Compound & Space group & Theory & Result & measured \\
\hline
CaGe2O5 & Pbam & r2SCAN & shear modulus 92.3 GPa; Young's modulus 234 GPa; Poisson ratio 0.27; density 5.08 g/cm³; hydrostatic bulk modulus 162 GPa; universal anisotropy index 0.22 & CaGe2O5 (phase not stated): density 4.86 g/cm³ \\
orthorhombic TeZn & Cmcm & r²SCAN+rVV10 & unscreened plasma energy of free electrons 3.86 eV; least unscreened plasma energy over polarisations 2.61 eV; lowest plasmon 15.75 eV; sunlight absorbed by an opaque piece 63 %; daylight through a 10 nm film 41 %; width of hyperbolic range 0.15 eV & - \\